Simulation summary

Crystal  Case  Theory  Remark  A_iso(¹¹⁵In) [MHz]  Smallest-magnitude principal value of the ¹¹⁵In hyperfine tensor [MHz]  ¹¹⁵In hyperfine coupling tensor principal component (intermediate in magnitude) [MHz]  Largest-magnitude principal value of the ¹¹⁵In hyperfine tensor [MHz]
underdense amorphous InGaZnO4 of density 5.24 g/cm³  In atom (neighbours O at 2.11, 2.12, 2.12, 2.22 and 2.24 Å; nearest metal Ga at 3.35 Å; 4.34 Å from the defect) at an O vacancy (charge +1; the missing O was bonded to 1 In, 1 Ga and 2 Zn; nearest metals In at 1.9 Å, Zn at 2.3 Å, Zn at 2.4 Å, Ga at 2.7 Å and Zn at 3.6 Å)  LAK on r²SCAN geometries  not checked against measurements; a learned potential made the glass; the isotropic part lacks core polarization; this form is never the stable one in HSE06  56.1  55.6  55.9  56.7
amorphous indium zinc oxide with an atomic In:Zn ratio of 1:2  In atom (neighbours O at 2.10, 2.10, 2.10 and 2.26 Å; nearest metal Zn at 2.89 Å; 1.81 Å from the defect) with the most spin in its sphere at an O vacancy (charge +1; the missing O was bonded to 1 In and 3 Zn; nearest metals Zn at 1.7 Å, In at 1.8 Å, Zn at 2.2 Å, Zn at 2.7 Å and In at 3.2 Å)  LAK on r²SCAN geometries  not checked against measurements; a learned potential made the glass; it may ionize in a larger cell; the isotropic part lacks core polarization; this form is never the stable one in HSE06  1867  1811  1815  1975
amorphous indium gallium oxide with an atomic In:Ga ratio of 1:2  In atom (neighbours O at 2.08, 2.09, 2.14, 2.17, 2.21 and 2.34 Å; nearest metal Ga at 2.85 Å; 5.03 Å from the defect) at an O vacancy (charge +1; the missing O was bonded to 1 In and 3 Ga; nearest metals Ga at 1.8 Å, Ga at 1.8 Å, Ga at 2.3 Å, In at 2.8 Å and Ga at 3.1 Å)  LAK on r²SCAN geometries  not checked against measurements; a learned potential made the glass; the isotropic part lacks core polarization; this form is never the stable one in HSE06  98.0  96.0  96.0  102
amorphous In-Ga oxide (In:Ga = 1:1)  In atom (neighbours O at 2.08, 2.10, 2.13 and 2.33 Å; nearest metal Ga at 3.05 Å; 1.89 Å from the defect) with the most spin in its sphere at an O vacancy (charge +1; the missing O was bonded to 1 In and 2 Ga; nearest metals Ga at 1.7 Å, In at 1.9 Å, Ga at 2.6 Å, Ga at 3.3 Å and In at 3.4 Å)  LAK on r²SCAN geometries  not checked against measurements; a learned potential made the glass; the isotropic part lacks core polarization; this form is never the stable one in HSE06  1979  1886  1889  2163
a-In–Ga–Zn–O with cation ratio In:Ga:Zn = 3:1:1  In atom (neighbours O at 2.11, 2.13, 2.16 and 2.18 Å; H at 1.96 Å; nearest metal Ga at 3.40 Å; 1.96 Å from the defect) at an O vacancy holding one H (charge 0; as H on metal; the missing O was bonded to 3 In; nearest metals In at 2.0 Å, In at 2.1 Å, In at 2.1 Å, Ga at 3.5 Å and In at 3.8 Å)  LAK on r²SCAN geometries  not checked against measurements; a learned potential made the glass; it may ionize in a larger cell; the isotropic part lacks core polarization; this form is never the stable one in HSE06  55.0  41.0  43.0  81.0
a-In–Ga–Zn–O with cation ratio In:Ga:Zn = 1:1:2  In atom (neighbours O at 2.04, 2.10, 2.11 and 2.19 Å; H at 1.85 Å; nearest metal Zn at 2.91 Å; 1.85 Å from the defect) at interstitial H (charge 0; as H on metal; nearest metals Zn at 1.7 Å, In at 1.8 Å, Zn at 2.7 Å, Ga at 3.3 Å and In at 3.4 Å)  LAK on r²SCAN geometries  a learned potential made the glass; the structure isn't a minimum in HSE06; the isotropic part lacks core polarization; this form is never the stable one in HSE06  -138  -111  -148  -157
amorphous indium zinc oxide with an atomic In:Zn ratio of 1:1  In atom (neighbours O at 2.11, 2.16, 2.19, 2.20, 2.26 and 2.37 Å; nearest metal Zn at 2.92 Å; 5.16 Å from the defect) at an O vacancy (charge +1; the missing O was bonded to 2 In and 2 Zn; nearest metals Zn at 1.9 Å, In at 2.0 Å, In at 2.1 Å, Zn at 2.3 Å and Zn at 3.1 Å)  HSE06 on r²SCAN geometries  not checked against measurements; a learned potential made the glass; it may ionize in a larger cell; this method's Ga and In couplings were 30 to 70% too small in two measured radicals; the isotropic part lacks core polarization; this form is never the stable one in HSE06  80.0  79.0  79.0  83.0
a-In–Ga–Zn–O with cation ratio In:Ga:Zn = 5:1:6  In atom (neighbours O at 2.14, 2.14, 2.15, 2.18, 2.20 and 2.36 Å; nearest metal Zn at 2.99 Å; 4.17 Å from the defect) at an O vacancy holding two H (charge +1; as two H on metals; the missing O was bonded to 2 In and 1 Ga; nearest metals Ga at 1.7 Å, In at 2.1 Å, Zn at 3.1 Å, In at 3.3 Å and Zn at 3.3 Å)  HSE06 on r²SCAN geometries  a learned potential made the glass; the structure isn't a minimum in HSE06; this method's Ga and In couplings were 30 to 70% too small in two measured radicals; the isotropic part lacks core polarization; this form is never the stable one in HSE06  -23.4  -19.5  -25.1  -25.7
a-In–Ga–Zn–O with cation ratio In:Ga:Zn = 1:2:1  In atom (neighbours O at 2.10, 2.16, 2.16, 2.16, 2.27 and 2.28 Å; nearest metal Ga at 3.26 Å; 5.2 Å from the defect) at an O vacancy (charge +1; the missing O was bonded to 1 In and 2 Ga; nearest metals Ga at 1.7 Å, In at 2.0 Å, Ga at 2.4 Å, Zn at 2.7 Å and Ga at 3.6 Å)  LAK on r²SCAN geometries  not checked against measurements; a learned potential made the glass; the isotropic part lacks core polarization; this form is never the stable one in HSE06  39.9  37.2  37.5  44.9
amorphous In-Ga-Zn oxide (In:Ga:Zn = 2:1:1)  In atom (neighbours O at 2.05, 2.05, 2.15, 2.16 and 2.29 Å; nearest metal Zn at 2.98 Å; 5.14 Å from the defect) at an O vacancy (charge +1; the missing O was bonded to 2 In and 1 Ga; nearest metals Ga at 1.8 Å, In at 2.1 Å, In at 2.4 Å, In at 2.8 Å and Ga at 3.4 Å)  LAK on r²SCAN geometries  not checked against measurements; a learned potential made the glass; the isotropic part lacks core polarization; this form is never the stable one in HSE06  62.3  60.0  60.0  66.8
a-In–Ga–Zn–O with cation ratio In:Ga:Zn = 2:1:2  In atom (neighbours O at 2.14, 2.21, 2.24, 2.26 and 2.26 Å; nearest metal Zn at 2.95 Å; 4.81 Å from the defect) at an O vacancy holding one H (charge 0; as H on metal; the missing O was bonded to 3 In and 1 Ga; nearest metals Ga at 1.8 Å, In at 2.4 Å, In at 2.5 Å, In at 2.6 Å and Ga at 3.4 Å)  HSE06 on r²SCAN geometries  not checked against measurements; a learned potential made the glass; it may ionize in a larger cell; this method's Ga and In couplings were 30 to 70% too small in two measured radicals; the isotropic part lacks core polarization; this form is never the stable one in HSE06  36.5  35.7  35.9  37.8
amorphous In-Zn oxide (In:Zn = 2:1)  In atom (neighbours O at 2.14, 2.15, 2.15, 2.15, 2.19 and 2.23 Å; nearest metal Zn at 2.88 Å; 4.49 Å from the defect) at interstitial H (charge 0; as H on metal; nearest metals Zn at 1.7 Å, In at 2.1 Å, Zn at 3.0 Å, Zn at 3.3 Å and In at 3.4 Å)  LAK on r²SCAN geometries  a learned potential made the glass; the structure isn't a minimum in HSE06; the isotropic part lacks core polarization; this form is never the stable one in HSE06  -28.4  -26.0  -29.5  -29.8
a-In–Ga–Zn–O with cation ratio In:Ga:Zn = 3:1:2  In atom (neighbours O at 2.13, 2.17, 2.20, 2.20, 2.26 and 2.27 Å; nearest metal Zn at 3.18 Å; 4.9 Å from the defect) at an O vacancy holding one H (charge 0; as H on metal; the missing O was bonded to 3 In; nearest metals In at 2.0 Å, In at 2.2 Å, In at 2.4 Å, Zn at 3.4 Å and Zn at 3.5 Å)  HSE06 on r²SCAN geometries  not checked against measurements; a learned potential made the glass; it may ionize in a larger cell; this method's Ga and In couplings were 30 to 70% too small in two measured radicals; the isotropic part lacks core polarization; this form is never the stable one in HSE06  72.2  71.1  71.3  74.1